Computed values

With r2SCAN meta-GGA, we obtain for Zn2TiON2 (Cmc21) a bulk over shear modulus of 2.58, a longitudinal sound speed of 6.26 km/s, a transverse sound speed of 3.16 km/s, a mean sound speed of 3.55 km/s, a Debye temperature of 460 K and a minimum lattice thermal conductivity of 1.3 W/(m K).

With r2SCAN meta-GGA, we obtain for Zr5TaZn4 (#123) a states at the Fermi level of 0.57 per eV per atom.

Calculations on NaTl2NpCl6 (#12) with r2SCAN+U yield a sizes of spin moments (with spin-orbit coupling, Np) of 3.57 μB and a net spin moment (with spin-orbit coupling) of 3.88 μB per formula unit.

Calculations on CuAu-type NbIr with r2SCAN meta-GGA yield a bulk modulus of 276 GPa. Experiment gives it a bulk modulus of 301 GPa (CuAu type).

With r2SCAN+rVV10, we obtain for NpBi (Fm-3m) a mean Bader charge (Np) of 1.45 e and a mean Bader charge (Bi) of -1.45 e.

Calculations on WNi3Pt4 (#139) with r2SCAN meta-GGA yield a nearest neighbours (Ni–Pt) of 2.63 Å and a nearest neighbours (W–Pt) of 2.67 Å.

Calculations on ScTiCu4Zn2 (#123) with r2SCAN meta-GGA yield a states at the Fermi level per eV per atom of its element (Sc 3d) of 0.96, a states at the Fermi level per eV per atom of its element (Ti 3d) of 1.45, a states at the Fermi level per eV per atom of its element (Cu 3d) of 0.12 and a states at the Fermi level per eV per atom of its element (Zn 3d) of 0.013.

With r2SCAN meta-GGA, we obtain for CaPdF6 (#148) a distance to the next valence band of 0.00 eV.